Simulation summary

PtNi7 (P-6m2) by DFT-r2SCAN -> electronic density of states near the Fermi level (within about 0.2 eV) 1.489 states/eV per atom, spin polarization near E_F -79.69 %, highest spin magnetic moment among all atomic sites 0.769 Bohr magnetons